Simulation summary

1. melt-quenched amorphous InGaZnO4 (quench rate 270 K/ps), In atom (bonded to 6 O at 2.05 to 2.32 Å), defect-free, quenched sample 6: HSE06 on r2SCAN geometries (remark: such values missed their lab check, which had only other elements; a learned potential made the glass) ¹¹⁵In C_Q 192 MHz